First-principles data

reaction Mo(PhEt)* + O* → Mo(cyclo[C(CHCH3)CHCHCHCHCH])* + OH* on Mo(111), PhEt: ethylbenzene by r2SCAN+rVV10//rev-vdW-DF2 (remark: the same calculation in rev-vdW-DF2 missed its lab check) -> activation barrier from the separately adsorbed reactants 1.03 eV
reaction Ru(C6H6)* + O* → Ru(cyclo[CCHCHCHCHCH])* + OH* on Ru(0001) by optB88-vdW//rev-vdW-DF2 (remark: the same calculation in rev-vdW-DF2 missed its lab check) -> activation barrier from the separately adsorbed reactants 1.93 eV